First-principles data

* BrCl3N4Ti4 (Fmm2, #42): LDA (remark: doubtful) hole mass (harmonic mean over directions) 0.268 m_e
* Br5Cs4HfI7Zr (P1, #1): PBEsol (remark: doubtful) hole mass (harmonic mean over directions) 0.744 m_e
* AsIn3P2 (Imm2, #44): r2SCAN hole mass (harmonic mean over directions) 0.119 m_e
* Sc4Y2AlGaN8 (Fmmm): PBEsol hole mass (harmonic mean over directions) 0.355 m_e, energy of mixing from Sc2YGaN4 and Sc2YAlN4 in the Pmmm structure -1.997 meV/atom
* cadmium chloride (R-3m, #166): r2SCAN+D3(BJ) (remark: doubtful) hole mass (harmonic mean over directions) 1.324 m_e
* HfZrCl8 (P2): LDA (remark: doubtful) hole mass (harmonic mean over directions) 1.845 m_e
* Pb8Se5S3, sheet: PBEsol hole mass (harmonic mean over directions) 0.128 m_e
* Al2As2GaInSb2 (Fmm2, #42): r2SCAN hole mass (harmonic mean over directions) 0.142 m_e
* ScBiSb2Te6 (Cm): LDA hole mass (harmonic mean over directions) 0.712 m_e
* HfSSe (C2/m): LDA hole mass (harmonic mean over directions) 0.309 m_e
* Bi4S3Se2Te (Cm, #8): PBE+D3(BJ) hole mass (harmonic mean over directions) 0.257 m_e, energy of mixing from Bi4Se5Te and Bi4S5Te in the C2/m structure -0.147 meV/atom
* Ge3Se4Sn (P21/m, #11), two-dimensional crystal, number of layers: 1: LDA hole mass (harmonic mean over directions) 0.206 m_e